Computed values

| Formula | Space group | Theory | Remark | Result |
|---|---|---|---|---|
| rubidium sodium oxide RbNaO | R-3m | DFT-PBEsol | doubtful: two programs disagree under PBEsol | volume 22.7 A^3/atom |
| BrF2Li | P63/mmc | r2SCAN+D3(BJ) | without LO-TO splitting | highest Γ-point phonon frequency 532 cm-1 |
| ZrSi3C4 | P-4m2 | SevenNet-0 (machine-learned potential) | - | ΔEf -0.16 eV/atom |
| intermetallic Ir2CuAl | Fm-3m | WC | - | electronic density of states near the Fermi level (within about 0.2 eV) 0.967 states/eV per atom; mean magnitude of the group velocity on the Fermi surface 3.760 10⁵ m/s |